{"compound": "low-density a-InGaZnO₄ (ρ = 5.24 g/cm³)", "system": "Ga atom (with a share of the trapped electrons; neighbours O at 1.84, 1.87 and 1.99 Å; nearest metal Ga at 2.57 Å; 1.45 Å from the defect) at an O vacancy (charge 0; the missing O was bonded to 2 Ga and 1 Zn; nearest metals Ga at 1.4 Å, Ga at 1.6 Å, Zn at 2.2 Å, Ga at 3.3 Å and In at 3.3 Å)", "method": "r2SCAN ΔSCF", "remark": "not checked against measurements; a learned potential made the glass", "Ga 2p core-level binding energy shift relative to the Ga average in the defect-free film [eV]": -0.23}